Computed values

[r²SCAN] amorphous InGaZnO4 quenched at 3 K/ps, O atom (bonded to 1 In, 1 Ga and 1 Zn; 3.27 Å from the defect) (the higher in coupling of 2 such) at an O vacancy (charge 0; the missing O was bonded to 1 In, 1 Ga and 2 Zn; nearest metals Zn at 1.4 Å, Zn at 1.7 Å, In at 2.3 Å, Ga at 2.7 Å and Ga at 3.1 Å) (remark: such values missed their lab check; a learned potential made the glass; includes a lasting rearrangement of the glass): ¹⁷O C_Q = 3.99 MHz, EFG asymmetry parameter η = 0.85